Compound	Space group	Method	net magnetization [μB per atom]
W3Al	No. 225	r²SCAN	0.00
CsAgCdTe2	No. 62	HSE06+D3	0.00
Ti5Al8B26	No. 191	r²SCAN	0.00
ordered Ge0.5Si0.5	No. 151	r2SCAN+rVV10	0.00
ScAl2	No. 194	r²SCAN	0.00
ordered AlAs0.25P0.75	No. 186	r2SCAN+rVV10	0.00
CoSi3	No. 164	r²SCAN	0.00
Rb2Hg3Se2S2	No. 60	r²SCAN	0.00